Simulation summary

A neutral Bi vacancy in Hf3B2Bi [P63/mmc] (36-atom cell, from the pure elements) was studied in TM (remark: doubtful: it includes the strain energy of another functional's geometry), where its formation energy equals 2.55 eV. The (100) surface of V2InYO8 [I-4m2, No. 119] (thickness t = 10.5 Å) was studied in TM, where its ionization potential equals 7.33 eV. Within DFT-PBEsol, As substituting for Zn in ilmenite-type ZnTiO3 [R-3] (1 in 8) is found to have a theoretical widest gap near the Fermi level of 1.998 eV and a theoretical gap between filled and empty levels of 0.000 eV. In experiments on undoped ZnTiO3 (R-3), the band gap is 3.1 eV. Within DFT (r2SCAN), a neutral vacant Ga site (VGa) (next to 4 P) in Al2Ga2NP3 [P1, No. 1] (32-atom supercell, elemental reference states) is found to have a formation energy of 4.26 eV.